Crystal	Space group	System	Functional	Remark	Result
YbNi4P2	P42/mnm	(001) surface, 3.5 Å film	HSE	-	electron work function 4.04 eV
monoclinic Si5Ge4Sn	C2	neutral missing tin atom, vs. pure elements, 40 atoms/cell	MS-PBEl	doubtful: it includes the strain energy of another functional's geometry	formation energy E_f 3.56 eV
tetragonal Mo2CrPtN	P4/mmm	neutral missing chromium atom, calculated in a cell of 30 atoms	GGA-PBEsol	-	density of states within about 0.4 eV of the Fermi energy 0.914 states/eV per atom; spin polarization near EF -0.90 %; M_tot per cell 2.822 μ_B; maximum site-projected spin moment 1.015 μ_B
monoclinic Y3FeAg	P21/m	(010) face, film 3.8 angstroms in thickness	GGA-PBEsol	-	electron work function 2.95 eV
tetragonal InGa5Sb6	P-4m2	mercury incorporated on the gallium sublattice (site 3 of 3), 1 of 10 replaced	DFT-LDA	-	calculated electronic gap between occupied and empty levels 0.000 eV
orthorhombic ZnSnPSb	I212121	lead incorporated on the tin sublattice, 1 of 8 replaced	DFT-LDA	doubtful: it includes the strain energy of another functional's geometry	energy of substitution 0.63 eV
orthorhombic CdZnSeTe	I212121	neutral missing tellurium atom (site 2 of 2), vs. pure elements, 32 atoms/cell	GGA-PBEsol	-	formation energy E_f 2.61 eV
Hf6PdAs2	P31m	Ta substituting for Hf (4-fold site), 1 in 18	rev-vdW-DF2	doubtful: it includes the strain energy of another functional's geometry	energy of substitution 0.59 eV
TaGaOCl4	C2	-	r²SCAN	-	me* 1.15 m0
rhombohedral SnGe2Si3N8	R3m	bismuth incorporated on the germanium sublattice (4-fold site), 1 of 4 replaced	HSE	-	calculated largest energy gap near the Fermi level 0.667 eV; calculated electronic gap between occupied and empty levels 0.000 eV
Mg9AlPd4Cu2	P1	close pair	rMS-RPBEl	-	density of states within about 0.4 eV of the Fermi energy 0.331 states/eV per atom
hexagonal ScS	P63/mmc	(11-20) face, film 3.6 angstroms in thickness	r²SCAN	-	electron work function 3.73 eV
Al4HfZr2C6	R3m	In substituting for Al (site 2 of 4), 1 in 16	optB88-vdW	doubtful: it includes the strain energy of another functional's geometry	energy of substitution 2.67 eV
rhombohedral Cs3KNa2P3H3	R3	-	PET-MAD-S 1.6+D3(BJ) (machine-learned potential)	-	speed of sound (shear waves, polycrystal) 1.897 km s⁻¹; ΘD (elastic) 207.7 K
tetragonal BaAuIn2Ge	I4mm	(100) face, film 4.7 angstroms in thickness	DFT-LDA	-	density of states within about 0.2 eV of the Fermi energy 0.512 states/eV per atom
rhombohedral Ga3AlP3Sb	R3m	(11-20) face, film 9.9 angstroms in thickness	PBEsol+D3(BJ)	-	IP 4.84 eV
trigonal Fe2Ga3	P-3m1	-	PBEsol+DMFT	-	calculated bandgap energy 0.00 eV
cubic YB6	Pm-3m	-	optB88-vdW	-	density of states within about 0.4 eV of the Fermi energy 0.120 states/eV per atom
monoclinic In7N2P3As2	Cm	-	MACE-MPA-0 (machine-learned potential)	-	ΔHf -0.07 eV per atom
hexagonal CaHgSn	P63mc	(10-10) face, film 12.5 angstroms in thickness	BEEF-vdW	doubtful	electron work function 4.25 eV
tetragonal HfPdCu	P4/mmm	-	GGA-PBEsol	-	density of states within about 0.2 eV of the Fermi energy 0.481 states/eV per atom; Voigt–Reuss–Hill shear modulus 59.04 GPa; E_VRH 158.7 GPa; elastic stiffness coefficient c11 200.1 GPa; elastic stiffness coefficient c12 164.9 GPa; elastic stiffness coefficient c13 124.5 GPa
InGa3P3Sb	Pm	neutral In-on-P antisite (next to 4 Ga), 32-atom cell, from the pure elements	HSE	doubtful: it includes the strain energy of another functional's geometry	formation energy E_f 2.20 eV
orthorhombic Hf2GeSiO8	Cmm2	vanadium incorporated on the silicon sublattice, 1 of 4 replaced	r2SCAN+D3(BJ)-ATM	-	M_tot per cell 1 μ_B; maximum site-projected spin moment 0.847 μ_B
RuRhPtAl3	Amm2	(010) surface, 4.2 Å film	HSE	-	calculated bandgap energy 0.00 eV
trigonal Hf5ZrC3N3	P3m1	titanium incorporated on the hafnium sublattice (site 3 of 5), 1 of 15 replaced	r2SCAN+SOC	-	density of states within about 0.4 eV of the Fermi energy 0.214 states/eV per atom
Ba2AgCuO4	P4/mmm	-	PBEsol+DMFT	-	largest persistent d-electron local moment in the paramagnet 0.013 μ_B; maximum equal-time d-shell moment 0.364 μ_B; quasiparticle mass renormalization 1.003
B2 CoAl	Pm-3m	germanium incorporated on the aluminum sublattice, 1 of 16 replaced	DFT-LDA	doubtful: it includes the strain energy of another functional's geometry	energy of substitution 0.83 eV
monoclinic HfTa2TiSe8	Cm	two-dimensional structure, layer number N = 1	r2SCAN+SOC	doubtful: it includes the strain energy of another functional's geometry	ΔHf -1.13 eV per atom
Ta3WRu2	P4/mmm	-	GAM	doubtful: it includes the strain energy of another functional's geometry	ΔHf -0.28 eV per atom
VGe2	I4/mmm	-	GGA-PBEsol	-	density of states within about 0.2 eV of the Fermi energy 0.426 states/eV per atom; average band velocity magnitude at EF 4.849 10⁵ m/s
Y2TeS	P63/mmc	Se substituting for S, 1 in 8	MS-B86bl	doubtful: it includes the strain energy of another functional's geometry	energy of substitution 0.45 eV
Mg2IrSi2	P4/mbm	(100) surface, 15.5 Å film	r²SCAN	-	specific surface energy 1.74 J/m2